Simulation summary

* ordered In$_{0.5}$Al$_{0.5}$BN$_{2}$ [P$\bar{4}$m2, No. 115]: MACE-MPA-0 (machine-learned potential) compression modulus 222 GPa
* W2Ru2GeSi7 [Pm]: MACE-MPA-0 (machine-learned potential) frequency of the lowest Γ-point optical mode (negative values denote imaginary frequencies) 67.35 cm-1
* ordered Ga$_{0.8}$Al$_{0.2}$P [I$\bar{4}$m2, No. 119]: PBE mean atomic volume 20.9 Å3/atom
* BaCuB$_{2}$O$_{5}$ [C2, No. 5], +4.5% biaxial strain in the (001) plane, other dimensions held: PET-OMat-S (machine-learned potential) strain energy per atom 25.83 meV/atom, mean biaxial stress (tension positive) 6.211 GPa